Computed values

Crystal & Symmetry & Case & Method & Result \\
\hline
Ti$_2$V$_3$Si$_4$ & No. 14 & - & r2SCAN & shortest distance between two atoms 2.337 Å \\
(11$\bar{2}$0)-oriented NiAuIn$_2$ surface & No. 164 & 6.2 Å film & PBEsol & surface energy 1.0 J/m² \\